Relaxed structures from a DFT study of N on S's site in Ge4Se3S (P-1)

They can include metastable forms and reference structures, such as a clean host or a free molecule. Learned potentials proposed many of the starting structures, and made any amorphous part.

A periodic cell (Ge32NS7Se24, charge -1), relaxed in r2SCAN+rVV10 with forces of up to 0.12 eV/Å left:
64
Lattice="-11.7588 0.0165 -0.0215 3.5389 -2.9523 -10.8487 -3.7098 -11.5476 0.0072" pbc="T T T"
Ge -6.976 -7.644 -9.597
Ge -11.741 -13.431 -9.526
Ge -5.857 -13.434 -9.525
Ge -1.072 -7.669 -9.522
Ge -4.527 -4.781 -9.478
Ge -9.314 -10.563 -9.437
Ge -3.42 -10.578 -9.406
Ge 1.367 -4.808 -9.419
Se -8.355 -13.798 -9.202
Se -2.472 -13.826 -9.174
Se -5.944 -10.905 -9.217
Se -0.076 -10.92 -9.191
Se -9.464 -8.031 -9.214
Se -3.565 -8.049 -9.213
Se -7.053 -5.117 -9.243
Se -1.159 -5.14 -9.21
S -8.862 -10.92 -7.059
Se -6.526 -7.98 -7.063
S -9.925 -5.161 -7.062
S -4.079 -5.149 -7.086
S -2.978 -10.938 -7.028
Se -0.642 -8.007 -7.011
Se -7.599 -2.234 -7.023
Se -1.734 -2.218 -7.021
Ge -7.533 -4.785 -6.754
Ge -8.79 -13.337 -6.69
Ge -12.347 -10.533 -6.709
Ge -6.478 -10.515 -6.722
Ge -9.879 -7.576 -6.701
Ge -4.01 -7.565 -6.72
Ge -1.697 -4.765 -6.715
Ge 0.783 -1.811 -6.657
Ge -7.923 -6.945 -4.161
Ge -1.979 -6.906 -4.151
Ge -10.262 -9.792 -4.137
Ge -4.341 -9.738 -4.134
Ge -5.454 -3.945 -4.149
Ge -11.01 -3.839 -4.115
Ge -9.052 -1.489 -4.124
Ge -3.138 -1.122 -4.113
Se -11.218 -6.491 -3.865
Se -5.392 -6.507 -3.865
Se -10.185 -12.338 -3.849
Se -4.311 -12.277 -3.816
S -7.86 -9.362 -3.822
S -1.962 -9.333 -3.799
S -3.078 -3.542 -3.815
N -9.205 -3.349 -3.608
Ge -8.718 -3.753 -1.781
Se -8.368 -6.377 -1.714
Se -2.475 -6.44 -1.653
Se -6.075 -3.6 -1.704
Se -10.748 -9.395 -1.642
Se -4.889 -9.347 -1.643
Se -11.906 -3.568 -1.602
Se -3.554 -0.673 -1.61
Se -9.451 -0.647 -1.608
Ge -7.414 -9.674 -1.45
Ge -13.279 -9.68 -1.446
Ge -10.822 -6.852 -1.39
Ge -4.976 -6.814 -1.369
Ge -2.656 -3.907 -1.447
Ge -6.065 -1.092 -1.373
Ge -0.179 -1.065 -1.297

A periodic cell (Ge32NS7Se24, charge +1), relaxed in r2SCAN+rVV10:
64
Lattice="-11.7588 0.0165 -0.0215 3.5389 -2.9523 -10.8487 -3.7098 -11.5476 0.0072" pbc="T T T"
Ge -11.768 -13.416 -9.549
Ge -5.856 -13.444 -9.458
Ge -9.332 -10.57 -9.453
Ge -6.938 -7.68 -9.547
Ge -1.105 -7.661 -9.491
Ge -3.445 -10.581 -9.38
Ge -4.48 -4.813 -9.424
Ge 1.336 -4.803 -9.442
Se -9.451 -8.028 -9.266
Se -7.015 -5.146 -9.264
Se -8.353 -13.826 -9.21
Se -2.502 -13.814 -9.185
Se -5.955 -10.913 -9.206
Se -0.094 -10.909 -9.184
Se -3.595 -8.048 -9.2
Se -1.183 -5.134 -9.182
S -8.88 -10.903 -7.074
S -9.929 -5.15 -7.086
S -3.007 -10.938 -7.006
Se -6.54 -7.987 -7.03
Se -0.668 -8.013 -6.989
S -4.084 -5.142 -7.039
Se -7.616 -2.254 -7.044
Se -1.749 -2.221 -6.963
Ge -9.897 -7.562 -6.76
Ge -7.542 -4.796 -6.788
Ge -2.939 -13.356 -6.678
Ge -8.824 -13.327 -6.717
Ge -12.375 -10.545 -6.704
Ge -6.496 -10.534 -6.708
Ge -4.016 -7.565 -6.702
Ge -1.692 -4.769 -6.682
Ge -10.235 -9.757 -4.175
Ge -7.878 -6.939 -4.216
Ge -5.444 -3.959 -4.166
Ge -11.01 -3.838 -4.215
Ge -9.032 -1.466 -4.221
Ge -4.338 -9.732 -4.072
Ge -1.983 -6.939 -4.132
Ge -3.14 -1.132 -4.058
Se -10.176 -12.314 -3.884
Se -11.218 -6.48 -3.918
S -1.952 -9.362 -3.775
S -7.838 -9.337 -3.783
Se -5.381 -6.497 -3.791
S -3.094 -3.556 -3.759
Se -4.333 -12.258 -3.742
N -9.205 -3.331 -3.684
Ge -8.666 -3.772 -1.916
Se -10.731 -9.355 -1.674
Se -8.404 -6.289 -1.737
Se -11.832 -3.59 -1.728
Se -6.145 -3.549 -1.692
Se -9.402 -0.696 -1.725
Se -4.881 -9.362 -1.59
Se -2.434 -6.468 -1.624
Se -3.587 -0.663 -1.573
Ge -13.24 -9.705 -1.419
Ge -7.413 -9.672 -1.394
Ge -10.855 -6.808 -1.448
Ge -2.585 -3.942 -1.386
Ge -6.109 -1.036 -1.409
Ge -4.932 -6.841 -1.276
Ge -0.116 -1.103 -1.243

A periodic cell (Ge32NS7Se24, atomic moments summing to 0.7 μB), relaxed in r2SCAN+rVV10:
64
Lattice="-11.7588 0.0165 -0.0215 3.5389 -2.9523 -10.8487 -3.7098 -11.5476 0.0072" pbc="T T T"
Ge -6.953 -7.661 -9.582
Ge -11.756 -13.427 -9.527
Ge -5.852 -13.443 -9.498
Ge -1.083 -7.669 -9.502
Ge -4.503 -4.803 -9.458
Ge -9.321 -10.571 -9.447
Ge -3.426 -10.587 -9.395
Ge 1.358 -4.811 -9.419
Se -8.353 -13.819 -9.208
Se -2.488 -13.828 -9.175
Se -5.943 -10.914 -9.213
Se -0.081 -10.917 -9.183
Se -3.576 -8.056 -9.212
Se -9.451 -8.031 -9.242
Se -7.034 -5.131 -9.246
Se -1.163 -5.141 -9.189
S -8.866 -10.914 -7.068
Se -6.529 -7.983 -7.058
S -9.925 -5.158 -7.066
S -4.079 -5.142 -7.069
S -2.992 -10.935 -7.017
Se -0.653 -8.014 -6.997
Se -7.602 -2.244 -7.027
Se -1.741 -2.218 -6.996
Ge -7.538 -4.788 -6.76
Ge -2.932 -13.353 -6.66
Ge -8.802 -13.333 -6.708
Ge -12.36 -10.542 -6.703
Ge -6.483 -10.521 -6.722
Ge -9.884 -7.57 -6.731
Ge -4.012 -7.56 -6.723
Ge -1.694 -4.766 -6.696
Ge -10.249 -9.775 -4.162
Ge -7.906 -6.935 -4.19
Ge -5.46 -3.955 -4.159
Ge -9.049 -1.483 -4.157
Ge -4.34 -9.735 -4.109
Ge -1.984 -6.923 -4.137
Ge -11.014 -3.834 -4.147
Ge -3.134 -1.133 -4.098
Se -10.185 -12.32 -3.863
Se -11.225 -6.476 -3.881
Se -4.319 -12.268 -3.777
S -1.957 -9.351 -3.784
S -7.849 -9.344 -3.807
Se -5.388 -6.505 -3.837
S -3.091 -3.556 -3.794
N -9.208 -3.344 -3.624
Ge -8.682 -3.77 -1.832
Se -10.742 -9.37 -1.668
Se -8.389 -6.335 -1.728
Se -11.88 -3.567 -1.668
Se -6.107 -3.566 -1.701
Se -9.435 -0.67 -1.672
Se -4.883 -9.352 -1.624
Se -2.466 -6.45 -1.642
Se -3.567 -0.664 -1.604
Ge -13.261 -9.688 -1.43
Ge -7.412 -9.673 -1.429
Ge -10.842 -6.828 -1.409
Ge -2.633 -3.919 -1.422
Ge -6.082 -1.057 -1.39
Ge -4.966 -6.827 -1.329
Ge -0.16 -1.07 -1.265

A periodic cell (Ge72NS17Se54, charge +1), relaxed in r2SCAN+rVV10:
144
Lattice="7.2487 8.5952 -10.8559 7.1351 8.7137 10.8612 10.3895 -8.62 10.8881" pbc="T T T"
S 5.553 6.348 -7.096
Se 7.878 9.276 -7.044
Ge 7.92 6.73 -6.748
Ge 7.56 4.66 -4.166
Ge 10.027 7.603 -4.191
Se 10.082 5.047 -3.864
S 12.39 7.989 -3.81
Se 4.715 2.188 -1.658
Se 10.578 2.179 -1.662
Se 7.086 5.2 -1.72
Ge 6.8 7.784 -1.743
Se 9.394 7.96 -1.746
Se 11.907 10.852 -1.652
Se 12.987 5.088 -1.634
Ge 2.186 1.875 -1.463
Ge 8.047 1.886 -1.452
Ge 11.763 13.393 -1.458
Ge 13.936 1.846 -1.433
Ge 4.624 4.742 -1.405
Ge 10.479 4.717 -1.365
Ge 12.815 7.629 -1.442
Ge 9.394 10.469 -1.395
Ge 6.088 1.037 1.33
Ge 17.845 1.019 1.35
Ge 10.873 6.809 1.329
Ge 15.681 12.563 1.333
Ge 11.974 1.029 1.362
Ge 8.516 3.901 1.416
Ge 16.762 6.778 1.361
Ge 13.313 9.657 1.417
Ge 14.4 3.869 1.451
Se 3.588 0.657 1.623
Se 9.476 0.652 1.645
Se 5.991 3.573 1.633
Se 8.376 6.438 1.613
Se 14.26 6.406 1.65
Se 10.785 9.341 1.63
Se 13.176 12.195 1.615
Se 15.604 15.1 1.643
Se 15.358 0.634 1.69
Se 11.876 3.561 1.661
Se 17.75 3.55 1.684
Se 16.666 9.318 1.654
S 7.865 9.307 3.742
S 10.059 -2.254 3.8
S 4.168 -2.242 3.778
Se 6.498 0.697 3.826
S 3.072 3.534 3.768
S 8.95 3.537 3.784
S 14.83 3.506 3.828
Se 5.417 6.472 3.791
Se 11.291 6.464 3.826
S 13.742 9.297 3.783
Se 10.206 12.242 3.808
Se 16.086 12.233 3.83
Se 12.387 0.691 3.865
Se 17.177 6.442 3.859
Ge 6.543 -1.853 4.135
Ge 3.141 1.106 4.11
Ge 9.011 1.11 4.13
Ge 5.448 3.923 4.114
Ge 11.324 3.914 4.141
Ge 7.931 6.885 4.093
Ge 13.801 6.874 4.133
Ge 10.234 9.688 4.111
Ge 16.117 9.679 4.134
Ge 12.727 12.639 4.105
Ge 12.433 -1.869 4.155
Ge 14.899 1.09 4.191
Ge 17.212 3.889 4.176
Ge 6.193 -3.957 6.74
Ge 12.124 -3.932 6.721
Ge 8.661 -0.988 6.726
Ge 5.084 1.821 6.717
Ge 10.975 1.821 6.747
Ge 19.312 4.703 6.713
Ge 7.579 4.781 6.698
Ge 13.448 4.776 6.725
Ge 9.897 7.595 6.725
Ge 15.768 7.592 6.741
Ge 18.255 10.541 6.722
Ge 12.363 10.579 6.715
Ge 14.885 -0.888 6.751
Ge 16.811 1.458 6.774
Se 8.711 -3.542 7.016
Se 14.635 -3.532 7.008
Se 7.612 2.231 7.006
Se 19.361 2.157 7.022
Se 12.414 8.014 7.004
Se 18.295 7.989 7.014
S 14.745 10.954 7.042
S 11.026 -0.601 7.075
Se 13.478 2.232 7.07
S 21.705 5.127 7.066
S 9.955 5.167 7.056
S 15.817 5.173 7.073
S 20.635 10.922 7.066
N 16.647 -0.38 7.341
Se 9.216 -6.432 9.208
Se 11.634 -3.513 9.211
Se 8.092 -0.637 9.199
Se 13.946 -0.629 9.19
Se 10.519 2.272 9.223
Se 16.371 2.295 9.214
Se 7.042 5.13 9.178
Se 12.91 5.136 9.202
Se 18.793 5.101 9.192
Se 9.447 8.042 9.211
Se 21.212 8.016 9.234
Se 15.313 8.063 9.223
Ge 11.458 -0.976 9.437
Ge 10.388 4.814 9.42
Ge 16.264 4.808 9.439
Ge 9.137 -3.895 9.505
Ge 8.017 1.899 9.498
Ge 18.705 7.636 9.505
Ge 6.943 7.666 9.477
Ge 12.813 7.676 9.496
Ge 13.897 1.879 9.571
Ge 15.396 -1.796 12.179
Ge 14.31 3.969 12.209
Ge 20.181 3.966 12.198
Ge 13.023 -4.717 12.288
Ge 17.81 1.042 12.255
Ge 11.94 1.056 12.285
Ge 10.877 6.832 12.272
Ge 16.753 6.828 12.292
Ge 22.622 6.82 12.288
Se 12.893 -2.174 12.49
Se 15.286 0.736 12.514
Se 11.803 3.598 12.488
Se 17.676 3.583 12.489
Se 14.229 6.503 12.519
Se 20.102 6.502 12.526
S 12.38 0.691 14.655
Se 14.72 3.627 14.706
Ge 12.446 -1.735 14.983
Ge 14.754 1.075 15.003
Ge 11.359 4.046 14.973
Ge 17.241 4.032 14.983
Ge 14.405 -1.043 17.604
Ge 16.904 1.944 17.583
Se 16.93 -0.615 17.866
S 19.278 2.332 17.92

A periodic cell (Ge72NS17Se54, atomic moments summing to 0.7 μB), relaxed in r2SCAN+rVV10:
144
Lattice="7.2487 8.5952 -10.8559 7.1351 8.7137 10.8612 10.3895 -8.62 10.8881" pbc="T T T"
S 5.541 6.368 -7.069
Se 7.862 9.293 -7.016
Ge 7.918 6.743 -6.739
Ge 10.017 7.596 -4.161
Ge 7.559 4.641 -4.15
Ge 12.331 10.407 -4.119
Se 10.08 5.039 -3.855
Se 4.247 5.063 -3.873
Se 8.989 10.771 -3.864
S 12.392 7.98 -3.809
Ge 6.784 7.777 -1.752
Se 4.715 2.176 -1.65
Se 7.09 5.187 -1.7
Se 9.391 7.951 -1.718
Se 10.58 2.172 -1.649
Se 12.984 5.08 -1.621
Se 11.904 10.845 -1.634
Ge 13.94 1.835 -1.421
Ge 2.189 1.862 -1.449
Ge 8.046 1.874 -1.446
Ge 4.628 4.728 -1.401
Ge 10.475 4.709 -1.357
Ge 12.811 7.62 -1.441
Ge 9.386 10.462 -1.393
Ge 11.766 13.382 -1.448
Ge 6.072 1.052 1.342
Ge 10.848 6.827 1.336
Ge 15.665 12.577 1.346
Ge 11.954 1.047 1.377
Ge 17.831 1.031 1.374
Ge 8.496 3.919 1.419
Ge 16.745 6.795 1.37
Ge 13.296 9.669 1.427
Ge 14.383 3.888 1.462
Se 3.571 0.678 1.626
Se 9.449 0.67 1.642
Se 5.973 3.589 1.632
Se 14.241 6.425 1.647
Se 8.344 6.455 1.598
Se 10.765 9.357 1.638
Se 13.16 12.205 1.623
Se 15.584 15.113 1.642
Se 15.336 0.65 1.683
Se 11.855 3.582 1.658
Se 17.732 3.563 1.688
Se 16.648 9.33 1.662
S 4.153 -2.224 3.793
S 10.038 -2.226 3.82
Se 6.483 0.713 3.84
S 14.82 3.533 3.835
S 3.063 3.554 3.78
S 8.937 3.557 3.791
Se 5.396 6.487 3.814
Se 11.27 6.482 3.836
S 7.855 9.33 3.771
S 13.734 9.318 3.795
Se 16.076 12.246 3.843
Se 10.193 12.256 3.828
Se 12.366 0.704 3.877
Se 17.159 6.461 3.869
Ge 6.531 -1.836 4.146
Ge 3.133 1.127 4.121
Ge 9.002 1.132 4.13
Ge 5.443 3.939 4.117
Ge 11.316 3.931 4.144
Ge 7.916 6.903 4.094
Ge 13.788 6.893 4.132
Ge 10.232 9.704 4.122
Ge 16.114 9.694 4.145
Ge 12.719 12.656 4.119
Ge 12.418 -1.851 4.176
Ge 14.885 1.112 4.191
Ge 17.204 3.909 4.183
Ge 12.118 -3.953 6.744
Ge 8.66 -1.004 6.741
Ge 19.317 4.697 6.734
Ge 7.582 4.765 6.711
Ge 13.456 4.755 6.737
Ge 9.9 7.576 6.731
Ge 18.254 10.528 6.735
Ge 12.362 10.554 6.727
Ge 6.189 -3.972 6.752
Ge 14.877 -0.902 6.762
Ge 16.808 1.441 6.778
Ge 10.984 1.803 6.757
Ge 15.769 7.569 6.751
Se 8.712 -3.561 7.026
Se 7.62 2.215 7.007
Se 12.418 7.99 7.012
Se 18.299 7.973 7.028
S 14.746 10.931 7.046
S 11.034 -0.62 7.081
Se 13.494 2.212 7.072
S 15.83 5.148 7.08
S 21.714 5.116 7.073
S 9.963 5.151 7.06
S 20.637 10.909 7.076
N 16.662 -0.41 7.327
Se 9.221 -6.435 9.223
Se 11.635 -3.518 9.233
Se 8.095 -0.653 9.218
Se 13.968 -0.657 9.226
Se 10.53 2.257 9.241
Se 16.396 2.27 9.245
Se 7.047 5.12 9.196
Se 12.924 5.124 9.22
Se 18.8 5.089 9.215
Se 9.455 8.032 9.22
Se 15.323 8.048 9.239
Se 21.211 8.007 9.245
Ge 11.465 -0.981 9.446
Ge 10.4 4.797 9.428
Ge 16.27 4.785 9.448
Ge 9.136 -3.9 9.519
Ge 8.023 1.884 9.504
Ge 18.708 7.625 9.521
Ge 6.951 7.655 9.49
Ge 12.821 7.662 9.508
Ge 13.917 1.86 9.582
Ge 15.376 -1.783 12.194
Ge 14.299 3.986 12.228
Ge 20.166 3.986 12.219
Ge 13.007 -4.703 12.301
Ge 11.927 1.068 12.305
Ge 17.802 1.06 12.283
Ge 16.735 6.845 12.309
Ge 22.612 6.831 12.313
Ge 10.858 6.854 12.288
Se 12.871 -2.162 12.501
Se 15.273 0.746 12.532
Se 11.792 3.61 12.494
Se 17.662 3.603 12.506
Se 14.211 6.523 12.527
Se 20.087 6.521 12.542
S 12.37 0.706 14.673
Se 14.706 3.641 14.726
Ge 12.432 -1.72 14.995
Ge 14.748 1.088 15.017
Ge 11.349 4.064 14.984
Ge 17.229 4.06 15
Ge 14.408 -1.055 17.614
Ge 16.898 1.931 17.6
Se 16.935 -0.628 17.878
S 19.276 2.313 17.932

A periodic cell (Ge72NS17Se54, charge -1), relaxed in r2SCAN+rVV10:
144
Lattice="7.2487 8.5952 -10.8559 7.1351 8.7137 10.8612 10.3895 -8.62 10.8881" pbc="T T T"
S 5.529 6.373 -7.058
Se 7.841 9.291 -7
Ge 7.914 6.74 -6.74
Ge 10.367 9.725 -6.725
Ge 7.548 4.643 -4.142
Ge 10.007 7.594 -4.144
Ge 12.328 10.407 -4.115
Se 10.086 5.031 -3.868
Se 4.259 5.053 -3.875
Se 9.009 10.761 -3.868
S 12.396 7.977 -3.821
Se 7.106 5.153 -1.703
Ge 6.766 7.782 -1.747
Se 9.411 7.937 -1.706
Se 4.715 2.153 -1.634
Se 10.572 2.162 -1.645
Se 12.993 5.067 -1.629
Se 11.938 10.829 -1.62
Ge 8.037 1.868 -1.457
Ge 12.81 7.616 -1.455
Ge 2.187 1.849 -1.449
Ge 13.936 1.822 -1.423
Ge 4.636 4.709 -1.399
Ge 10.475 4.701 -1.37
Ge 9.407 10.446 -1.39
Ge 11.766 13.372 -1.445
Ge 6.062 1.055 1.342
Ge 10.836 6.829 1.33
Ge 15.652 12.585 1.34
Ge 11.95 1.044 1.369
Ge 17.82 1.03 1.384
Ge 8.49 3.926 1.415
Ge 16.734 6.802 1.364
Ge 13.291 9.677 1.425
Ge 14.384 3.89 1.457
Se 3.553 0.684 1.628
Se 9.438 0.681 1.638
Se 5.966 3.592 1.622
Se 11.857 3.578 1.643
Se 14.221 6.433 1.639
Se 8.329 6.465 1.609
Se 16.644 9.34 1.644
Se 10.762 9.361 1.619
Se 13.142 12.221 1.631
Se 15.573 15.12 1.63
Se 15.32 0.657 1.672
Se 17.724 3.561 1.677
S 4.144 -2.22 3.793
S 10.032 -2.221 3.819
Se 6.47 0.716 3.846
S 14.81 3.542 3.831
S 3.053 3.556 3.792
S 8.93 3.56 3.79
Se 5.377 6.491 3.822
Se 11.254 6.482 3.839
S 7.841 9.332 3.769
S 13.721 9.316 3.796
Se 16.055 12.248 3.844
Se 10.177 12.255 3.843
Se 12.348 0.703 3.875
Se 17.139 6.464 3.871
Ge 6.529 -1.835 4.134
Ge 8.995 1.137 4.127
Ge 5.439 3.944 4.113
Ge 11.314 3.931 4.13
Ge 7.903 6.908 4.096
Ge 13.779 6.892 4.127
Ge 19.667 6.878 4.148
Ge 10.221 9.7 4.111
Ge 16.107 9.694 4.13
Ge 12.707 12.662 4.133
Ge 12.418 -1.85 4.168
Ge 14.874 1.116 4.188
Ge 17.199 3.91 4.175
Ge 6.19 -3.979 6.743
Ge 12.13 -3.956 6.744
Ge 8.656 -1.001 6.738
Ge 10.997 1.792 6.745
Ge 13.452 4.744 6.741
Ge 19.313 4.678 6.749
Ge 7.574 4.767 6.716
Ge 9.9 7.566 6.723
Ge 15.767 7.556 6.741
Ge 18.248 10.519 6.736
Ge 12.352 10.553 6.735
Ge 14.884 -0.903 6.778
Ge 16.811 1.417 6.789
Se 8.718 -3.559 7.014
Se 7.626 2.219 6.992
Se 13.515 2.198 7.032
Se 12.422 7.984 6.998
Se 18.299 7.965 7.014
S 14.743 10.929 7.038
S 11.038 -0.63 7.063
S 9.961 5.142 7.052
S 15.831 5.136 7.065
S 21.713 5.108 7.076
S 20.636 10.901 7.07
N 16.685 -0.443 7.307
Se 9.216 -6.445 9.234
Se 11.647 -3.531 9.233
Se 8.094 -0.652 9.221
Se 10.54 2.243 9.234
Se 7.044 5.115 9.206
Se 12.917 5.108 9.231
Se 18.798 5.077 9.234
Se 9.461 8.016 9.217
Se 15.33 8.032 9.229
Se 21.224 7.991 9.244
Se 13.97 -0.663 9.274
Se 16.41 2.258 9.286
Ge 11.474 -0.984 9.434
Ge 10.394 4.784 9.425
Ge 16.264 4.77 9.437
Ge 9.14 -3.906 9.51
Ge 8.024 1.883 9.493
Ge 6.952 7.649 9.489
Ge 12.823 7.646 9.5
Ge 18.712 7.611 9.512
Ge 13.918 1.857 9.559
Ge 15.351 -1.775 12.188
Ge 14.291 3.989 12.22
Ge 20.156 3.988 12.227
Ge 12.999 -4.701 12.309
Ge 11.925 1.071 12.297
Ge 17.784 1.082 12.271
Ge 16.733 6.85 12.305
Ge 22.606 6.835 12.321
Ge 10.851 6.856 12.284
Se 12.843 -2.159 12.513
Se 15.26 0.757 12.518
Se 11.775 3.619 12.495
Se 17.646 3.629 12.519
Se 14.206 6.525 12.51
Se 20.082 6.521 12.529
S 12.357 0.71 14.672
Se 14.689 3.645 14.727
Ge 14.744 1.089 15.007
Ge 11.336 4.069 14.985
Ge 17.219 4.066 15.01
Ge 14.405 -1.066 17.606
Ge 16.894 1.931 17.607
Se 16.933 -0.629 17.876
S 19.278 2.309 17.934

A periodic cell (Ge32NS7Se24, charge +1), relaxed in HSE06 with forces of up to 0.22 eV/Å left:
64
Lattice="-11.7588 0.0165 -0.0215 3.5389 -2.9523 -10.8487 -3.7098 -11.5476 0.0072" pbc="T T T"
Ge -5.858 -13.452 -9.485
Ge -11.753 -13.424 -9.546
Ge -9.312 -10.574 -9.465
Ge -6.922 -7.679 -9.522
Ge -1.086 -7.677 -9.482
Ge -3.437 -10.585 -9.39
Ge -4.485 -4.819 -9.417
Ge 1.349 -4.807 -9.447
Se -9.43 -8.036 -9.256
Se -8.354 -13.834 -9.209
Se -2.491 -13.821 -9.209
Se -5.948 -10.92 -9.209
Se -0.075 -10.918 -9.198
Se -3.573 -8.056 -9.188
Se -7.017 -5.15 -9.237
Se -1.168 -5.148 -9.203
S -8.863 -10.927 -7.094
S -9.924 -5.158 -7.099
S -2.982 -10.965 -7.03
Se -6.516 -7.999 -7.021
Se -0.645 -8.019 -6.993
S -4.066 -5.167 -7.05
Se -7.612 -2.241 -7.049
Se -1.734 -2.229 -6.991
Ge -9.883 -7.568 -6.755
Ge -7.553 -4.777 -6.783
Ge -2.925 -13.369 -6.711
Ge -8.81 -13.333 -6.728
Ge -12.359 -10.555 -6.721
Ge -6.482 -10.548 -6.728
Ge -3.992 -7.581 -6.708
Ge -1.678 -4.776 -6.717
Ge -10.242 -9.74 -4.169
Ge -7.875 -6.946 -4.248
Ge -5.435 -3.961 -4.184
Ge -11.025 -3.842 -4.196
Ge -9.052 -1.456 -4.203
Ge -4.34 -9.737 -4.079
Ge -1.996 -6.939 -4.14
Ge -3.145 -1.131 -4.081
Se -10.201 -12.295 -3.863
Se -11.23 -6.472 -3.893
S -7.858 -9.308 -3.752
Se -5.402 -6.482 -3.766
Se -4.344 -12.26 -3.713
S -1.965 -9.351 -3.742
S -3.119 -3.539 -3.715
N -9.269 -3.286 -3.624
Ge -8.624 -3.808 -1.954
Se -11.833 -3.591 -1.75
Se -10.74 -9.328 -1.671
Se -8.439 -6.241 -1.741
Se -6.2 -3.511 -1.699
Se -9.409 -0.7 -1.746
Se -4.88 -9.359 -1.61
Se -2.441 -6.471 -1.639
Se -3.619 -0.657 -1.597
Ge -13.246 -9.7 -1.397
Ge -7.407 -9.681 -1.365
Ge -10.901 -6.786 -1.426
Ge -2.575 -3.956 -1.352
Ge -6.139 -0.982 -1.393
Ge -4.932 -6.854 -1.25
Ge -0.111 -1.112 -1.238

A periodic cell (Ge32NS7Se24, net moment 1 μB), relaxed in HSE06 with forces of up to 0.18 eV/Å left:
64
Lattice="-11.7588 0.0165 -0.0215 3.5389 -2.9523 -10.8487 -3.7098 -11.5476 0.0072" pbc="T T T"
Ge -6.945 -7.662 -9.551
Ge -11.754 -13.424 -9.533
Ge -5.86 -13.444 -9.501
Ge -9.315 -10.573 -9.458
Ge -1.082 -7.669 -9.497
Ge -3.428 -10.582 -9.407
Ge -4.503 -4.805 -9.449
Ge 1.357 -4.805 -9.437
Se -7.033 -5.132 -9.251
Se -8.36 -13.821 -9.213
Se -2.485 -13.822 -9.198
Se -5.947 -10.912 -9.215
Se -0.074 -10.916 -9.19
Se -3.57 -8.052 -9.2
Se -9.445 -8.038 -9.241
Se -1.161 -5.139 -9.209
S -8.87 -10.923 -7.086
S -9.924 -5.157 -7.089
S -4.076 -5.155 -7.076
S -2.988 -10.942 -7.038
Se -6.531 -7.994 -7.046
Se -0.65 -8.014 -7
Se -7.612 -2.236 -7.036
Se -1.743 -2.222 -7.005
Ge -7.543 -4.782 -6.783
Ge -2.932 -13.351 -6.691
Ge -8.805 -13.331 -6.717
Ge -12.362 -10.544 -6.715
Ge -6.488 -10.537 -6.734
Ge -9.885 -7.566 -6.736
Ge -4.008 -7.565 -6.719
Ge -1.692 -4.771 -6.721
Ge -7.901 -6.945 -4.196
Ge -5.451 -3.944 -4.16
Ge -10.249 -9.767 -4.143
Ge -4.333 -9.735 -4.103
Ge -1.984 -6.923 -4.139
Ge -11.01 -3.841 -4.134
Ge -9.05 -1.489 -4.144
Ge -3.136 -1.132 -4.101
Se -10.186 -12.318 -3.851
Se -11.218 -6.485 -3.876
Se -4.319 -12.269 -3.767
S -7.854 -9.332 -3.783
S -1.956 -9.339 -3.76
Se -5.396 -6.487 -3.82
S -3.1 -3.543 -3.762
N -9.231 -3.326 -3.587
Ge -8.647 -3.798 -1.856
Se -8.407 -6.312 -1.722
Se -11.872 -3.579 -1.683
Se -6.13 -3.552 -1.692
Se -9.432 -0.678 -1.681
Se -10.739 -9.369 -1.649
Se -4.876 -9.355 -1.627
Se -2.46 -6.453 -1.645
Se -3.578 -0.665 -1.61
Ge -13.259 -9.694 -1.418
Ge -7.403 -9.678 -1.41
Ge -10.868 -6.828 -1.403
Ge -2.619 -3.928 -1.402
Ge -6.096 -1.027 -1.378
Ge -4.953 -6.834 -1.318
Ge -0.15 -1.086 -1.277

A periodic cell (Ge32NS7Se24, charge -1), relaxed in HSE06 with forces of up to 0.11 eV/Å left:
64
Lattice="-11.7588 0.0165 -0.0215 3.5389 -2.9523 -10.8487 -3.7098 -11.5476 0.0072" pbc="T T T"
Ge -6.98 -7.64 -9.595
Ge -11.749 -13.427 -9.521
Ge -5.866 -13.429 -9.52
Ge -1.082 -7.665 -9.518
Ge -4.528 -4.789 -9.489
Ge -9.316 -10.568 -9.445
Ge -3.423 -10.579 -9.417
Ge 1.365 -4.813 -9.427
Se -8.36 -13.81 -9.197
Se -2.475 -13.838 -9.169
Se -5.944 -10.901 -9.215
Se -0.075 -10.917 -9.186
Se -3.572 -8.054 -9.208
Se -9.464 -8.041 -9.208
Se -7.052 -5.114 -9.236
Se -1.158 -5.139 -9.201
S -8.863 -10.913 -7.071
Se -6.54 -7.984 -7.068
S -9.926 -5.154 -7.077
S -4.074 -5.14 -7.101
S -2.982 -10.923 -7.043
Se -0.657 -8.008 -7.011
Se -7.611 -2.234 -7.025
Se -1.746 -2.218 -7.022
Ge -7.542 -4.781 -6.757
Ge -8.805 -13.321 -6.7
Ge -2.941 -13.333 -6.665
Ge -12.357 -10.534 -6.717
Ge -6.484 -10.516 -6.733
Ge -9.894 -7.559 -6.711
Ge -4.026 -7.545 -6.729
Ge -1.7 -4.762 -6.719
Ge -7.908 -6.961 -4.157
Ge -10.254 -9.796 -4.126
Ge -4.334 -9.739 -4.12
Ge -1.968 -6.924 -4.139
Ge -5.449 -3.943 -4.142
Ge -10.992 -3.834 -4.096
Ge -9.048 -1.518 -4.108
Ge -3.121 -1.144 -4.107
Se -11.211 -6.493 -3.861
Se -5.38 -6.502 -3.862
Se -10.174 -12.336 -3.845
Se -4.297 -12.276 -3.812
S -7.857 -9.369 -3.808
S -1.96 -9.343 -3.787
S -3.075 -3.555 -3.806
N -9.201 -3.359 -3.576
Ge -8.72 -3.746 -1.757
Se -8.369 -6.374 -1.733
Se -2.472 -6.429 -1.66
Se -6.07 -3.596 -1.716
Se -10.747 -9.397 -1.649
Se -4.885 -9.354 -1.644
Se -11.907 -3.565 -1.61
Se -3.55 -0.662 -1.625
Se -9.453 -0.637 -1.622
Ge -13.275 -9.681 -1.441
Ge -7.41 -9.672 -1.442
Ge -10.816 -6.854 -1.394
Ge -4.968 -6.822 -1.372
Ge -2.65 -3.9 -1.441
Ge -6.059 -1.093 -1.378
Ge -0.173 -1.067 -1.299
